[r2SCAN on r2SCAN+rVV10 geometries] hydroxylated (1-102) surface of α-Al2O3 with OH coverages of 4.1 nm⁻² (terminal) and 4.1 nm⁻² (bridging), surface O atom (bonded to 2 H and Al; donating an H bond to Cl; 0.2 Å above the adsorbate-free surface's top heavy atom) beside intact adsorbed HfCl4, θ = 0.82 nm⁻² (remark: a bond of the surface opens): Bader charge of O (ground state) = -1.42 e, Bader charge of O (with the core hole, counting its charge) = -1.03 e
[r2SCAN on r2SCAN+rVV10 geometries] fluorinated wurtzite-phase ZnO(10-10) carrying 11.9 F/nm², surface O atom (bonded to 2 Zn, and to Cl of the adsorbate; 1.6 Å below the adsorbate-free surface's top heavy atom) beside reacted ClF3 (split into ClF2 (on O and Zn) and F (on Zn)), θ = 0.75 nm⁻² (remark: the surface is metastable, as it has a lower form; other products may be lower; less sure, as electrons probably drifted into a level that the hole pulls down): Bader charge of O (with the core hole, counting its charge) = -0.57 e
[r²SCAN] α-beryllium oxide, vacancy–lithium defect pair (V_O–Li_Be), defect charge of +1: Bader charge of O (mean over 3 atoms 2.2 Å from the defect's centre) = -1.69 e, Bader charge of Be (mean over 2 atoms 2.5 Å from the defect's centre) = 1.70 e, Bader charge of O (one atom 2.5 Å from the defect's centre) = -1.73 e, Bader charge of Be (one atom 2.6 Å from the defect's centre) = 1.71 e, Bader charge of Be (mean over 2 atoms 2.8 Å from the defect's centre) = 1.72 e, Bader charge of O (mean over 2 atoms 2.8 Å from the defect's centre) = -1.73 e
[r²SCAN] C-type scandia, zirconium–nitrogen defect pair (Zr_Sc–N_O), charge state -2, at the Sc site coordinated by 6 O at 2.08–2.16 Å: Bader charge of O (one atom 2.8 Å from the defect's centre) = -1.39 e, Bader charge of O (one atom 3.2 Å from the defect's centre) = -1.39 e, Bader charge of O (one atom 3.3 Å from the defect's centre) = -1.38 e, Bader charge of O (mean over 2 atoms 3.4 Å from the defect's centre) = -1.38 e, Bader charge of Sc (one atom 3.5 Å from the defect's centre) = 2.06 e, Bader charge of Sc (mean over 2 atoms 3.6 Å from the defect's centre) = 1.91 e
[r²SCAN] beta-Ga2O3 [C2/m], Co on Ga's site, charge 0, on the Ga site with 6 O at 1.94 to 2.07 Å (remark: the ground state's spin is unsure): Bader charge of O (mean over 4 atoms 1.9 Å from the defect's centre) = -1.20 e, Bader charge of O (mean over 2 atoms 2.0 Å from the defect's centre) = -1.22 e, Bader charge of Ga (mean over 4 atoms 3.0 Å from the defect's centre) = 1.99 e, Bader charge of Ga (mean over 5 atoms 3.3 Å from the defect's centre) = 1.90 e, Bader charge of Ga (mean over 2 atoms 3.4 Å from the defect's centre) = 1.91 e, Bader charge of O (one atom 3.5 Å from the defect's centre) = -1.29 e
[r2SCAN on r2SCAN+rVV10 geometries] hydroxylated (111) surface of MgO with a bridging OH coverage of 13.1 nm⁻², O atom (bonded to Mo; accepting an H bond from O; one of 2 alike) of intact adsorbed MoO2Cl2, θ = 1.09 nm⁻² (remark: a bond of the surface opens; less sure, as electrons probably drifted into a level that the hole pulls down): Bader charge of O (with the core hole, counting its charge) = -0.55 e, adsorbate's gain of Bader electrons with the core hole (which overstates the charge transfer) = 0.26
[r2SCAN on r2SCAN+rVV10 geometries] bare In0.5Ga0.5As(110), O atom (bonded to C, and to Ga of the surface) of intact adsorbed acetic acid, coverage 0.69 per nm² (remark: the alloy is an ordered stand-in; less sure, as electrons probably drifted into a level that the hole pulls down): Bader charge of O (with the core hole, counting its charge) = -0.74 e, adsorbate's gain of Bader electrons with the core hole (which overstates the charge transfer) = 0.26
[r2SCAN on r2SCAN+rVV10 geometries] Si3N4(0001) (β phase, OH: 6.0 nm⁻², NH: 6.0 nm⁻²), surface O atom (bonded to Si, and to Zr of the adsorbate; accepting an H bond from N; 0.1 Å above the adsorbate-free surface's top heavy atom) beside reacted Zr(NEtMe)4 (turned into C12H33N4Zr (with H from the slab, on O)), θ = 0.67 nm⁻² (remark: the surface is metastable, as it has a lower form; other products may be lower): Bader charge of O (ground state) = -1.55 e, Bader charge of O (with the core hole, counting its charge) = -0.90 e
[r2SCAN on r2SCAN+rVV10 geometries] Si(100)-2×1 surface saturated with H–Si–Si–OH dimers, all oriented the same way within a row, O atom (in a molecule with no bond to the surface; bonded to C; accepting 2 H bonds from O) of intact adsorbed acetone, θ = 0.85 nm⁻² (remark: the surface is metastable, as it has a lower form; at best metastable, as a reacted form is lower): Bader charge of O (ground state) = -1.19 e
[r2SCAN on r2SCAN+rVV10 geometries] AlN(0001) with 75% OH and 25% H2O on the top-layer Al sites, O atom (bonded to Mo; accepting 2 H bonds from O; one of 2 alike) of intact adsorbed MoO2Cl2, θ = 1.00 nm⁻² (remark: the slab has an unscreened polarization field; the surface is metastable, as it has a lower form): Bader charge of O (ground state) = -0.88 e
[r²SCAN] monoclinic ZrO2 [P21/c], Os on Zr's site, charge -2: Bader charge of O (one atom 2.0 Å from the defect's centre) = -1.21 e, Bader charge of O (one atom 2.1 Å from the defect's centre, the lower in value of 2 sorts there) = -1.29 e, Bader charge of O (mean over 2 atoms 2.1 Å from the defect's centre, the higher in value of 2 sorts there) = -1.21 e, Bader charge of O (one atom 2.2 Å from the defect's centre) = -1.32 e, Bader charge of O (one atom 2.3 Å from the defect's centre) = -1.30 e, Bader charge of Zr (one atom 2.8 Å from the defect's centre) = 2.54 e
[r2SCAN on r2SCAN+rVV10 geometries] bare monoclinic HfO2(-111), O atom (bonded to H and O, and to Hf of the surface; donating an H bond to O) of intact adsorbed H2O2, coverage 0.76 per nm² (remark: at best metastable, as a reacted form is lower): Bader charge of O (ground state) = -0.73 e
[r2SCAN on r2SCAN+rVV10 geometries] bare hexagonal La2O3(0001), surface O atom (bonded to 3 La, and to Si of the adsorbate; 0.6 Å above the adsorbate-free surface's top heavy atom) beside intact adsorbed SiMe2(NMe2)2, coverage 0.83 per nm² (remark: a little less sure, as it converged slowly): Bader charge of O (with the core hole, counting its charge) = -0.91 e
[r2SCAN on r2SCAN+rVV10 geometries] α-cristobalite SiO2(101) with 4.9 single silanols per nm², O atom (in C2H6GaO3; bonded to 2 O) of the adsorbed product of the step O-GaMe2* + O3 → O-GaMe(OOOMe)* (earlier: GaMe3 binds at O-H and loses Me as CH4), coverage 0.61 per nm² (remark: the product may have lower forms): Bader charge of O (ground state) = -0.07 e
[r²SCAN] HfZrO4 (HZO) [#7], magnesium–lanthanum defect pair (Mg_Hf–La_Hf), polar orthorhombic phase, Hf and Zr in alternate (001) planes, charge -1, atom: O with 1 O at 1.51 Å, 1 Mg at 2.00 Å, 1 Zr at 2.23 Å and 1 La at 2.94 Å, 2.0 Å from the defect: Bader charge of O (ground state) = -0.76 e, change in the Bader charge of O (from the perfect crystal) = 0.56 e
[r²SCAN] an extra O atom in amorphous Ti47N33O20, in one cell, at the highest saddle of the easiest endless path, with nearby atoms Ti 2.02, Ti 2.02, Ti 2.28 Å away (remark: a learned potential made the glass): Bader charge of O = -1.21 e, rough partial volume of O = -2.4 Å³, change in the cell's magnetic moment on adding O = 1.10 μB, largest displacement of a host atom (one of N) = 1.19 Å
[r2SCAN on r2SCAN+rVV10 geometries] hydroxylated bixbyite In2O3(111), with 3.4 bridging OH per nm², O atom (in C2H5O; bonded to C, and to 2 In of the surface) of the adsorbed product of the step OH* + EtOH → OEt* + H2O, coverage 0.56 per nm² (remark: the product may have lower forms): Bader charge of O (ground state) = -1.22 e, Bader charge of O (with the core hole, counting its charge) = -0.74 e, adsorbate's gain of Bader electrons with the core hole (which overstates the charge transfer) = 0.29
[r²SCAN] single O atom inserted into amorphous Ti60Ni40, one supercell, lowest-energy site, neighbors Ti 1.99, Ti 2.07, Ti 2.07, Ti 2.11, Ti 2.14, Ti 2.19 Å (remark: a learned potential made the glass): Bader charge of O = -1.48 e, rough partial volume of O = 2.7 Å³, change in the cell's magnetic moment on adding O = 1.15 μB, largest displacement of a host atom (one of Ti) = 0.38 Å
[r2SCAN on r2SCAN+rVV10 geometries] clean Cu2O(111), surface O atom (bonded to H and 3 Cu; donating an H bond to O, donating an H bond to S; 0.1 Å below the adsorbate-free surface's top heavy atom) beside reacted MeSO3H (split into CH3O3S (on Cu) and H (on O)), θ = 0.81 nm⁻² (remark: another termination may be more stable; the surface is metastable, as it has a lower form; includes a rearrangement of the slab; other products may be lower): Bader charge of O (ground state) = -1.24 e, Bader charge of O (with the core hole, counting its charge) = -0.83 e
[r2SCAN on r2SCAN+rVV10 geometries] surface-hydroxylated anatase TiO2(001) (4.7 OH_t/nm²), O atom (in C3H9O3Ti; bonded to C and Ti; one of 2 alike) of the adsorbed product of the step O-H* + Ti(OMe)4 → O-Ti(OMe)3* + MeOH, θ = 0.78 nm⁻² (remark: the real surface's full reconstruction is left out; the product may have lower forms): Bader charge of O (ground state) = -1.13 e, Bader charge of O (with the core hole, counting its charge) = -0.68 e, adsorbate's gain of Bader electrons with the core hole (which overstates the charge transfer) = 0.26, range of the initial-state O 1s shifts over the like atoms (highest less lowest) = 0.12 eV
[r2SCAN on r2SCAN+rVV10 geometries] bare cubic TaN(100), distorted, O atom (bonded to C and Si) of intact adsorbed Si(OEt)4, coverage 0.65 per nm² (remark: the thin slab distorts; the surface is metastable, as it has a lower form): Bader charge of O (ground state) = -1.39 e